Calculated properties

Calculations on MoO₂Cl₂ on OH/H-terminated AlN(10-10), one OH per top Al and one H per top N (coverage 1.08 per nm², intact) with r²SCAN+rVV10 (remark: the surface is metastable, as it has a lower form) yield a shortest adsorbate–surface Mo–O distance of 2.32 Å, a minimum H-bond length, surface N-H···Cl (H···acceptor distance) of 2.53 Å, a largest change in Mo-Cl bond length on adsorption of 0.175 Å and a largest change in Mo-O bond length on adsorption of 0.004 Å.